DFT results

| Crystal | Case | Functional | Remark | Result |
|---|---|---|---|---|
| reaction Cu(CH3)* → Cu* + CH3* on Al/Cu-terminated η2-CuAl(001) (axes b < c < a) | - | optB88-vdW//rev-vdW-DF2 | the same calculation in rev-vdW-DF2 missed its lab check | ETS − EIS, with the adsorbed reactant as initial state 0.58 eV |
| reaction MoHCp(CO)3* → MoCp(CO)3* + H* on Mo(110) precovered with 1.7 (Cp) per nm² | slab area 1.75 × 10⁻¹⁴ cm² per cell | harmonic transition-state theory on r2SCAN+rVV10//rev-vdW-DF2 | the same calculation in rev-vdW-DF2 missed its lab check on clean surfaces' barriers; may be too fast, as any rise to the separated fragments isn't counted | log10 γ (reaction probability per gas-phase collision with the surface, no blocking by the layer, 300 °C) 0.0 |
| homogeneous gas-phase protolytic reaction between Ta(CH3O)4(OH) and H2O producing Ta(CH3O)3(OH)2 and CH3OH | - | r2SCAN-D4//ωB97X-D3(BJ) | the same calculation in ωB97M-V missed its lab check on activation energies; the saddle lies below the separated products | activation enthalpy at 298 K relative to the separated reactants on the singlet surface -24.6 kJ/mol |
| Mg/Zr co-substituted wurtzite-type AlN with cation fractions x_Mg = 25% and x_Zr = 25% and the dopants successively filling adjacent cation planes normal to [0001] | unstressed, Al24Mg12Zr12N48 simulation cell, polarization switching of 48 f.u. along the lowest unconstrained path identified | HSE06 on r2SCAN+rVV10 geometries | - | calculated band-gap energy (at the transition state) 3.4 eV |